Q: What does PBEsol give for Si: the Si(001) surface with 2 Br and 2 Si added, structure 285ce1?
A: The energy from the start is -0.03 eV.